Simulation summary

| formula | symmetry | functional | remark | highest zone-center phonon [cm-1] |
|---|---|---|---|---|
| Fe<sub>4</sub>NiMgO<sub>8</sub> | F-43m | PET-OMat-S (machine-learned potential) | without LO-TO splitting | 700 |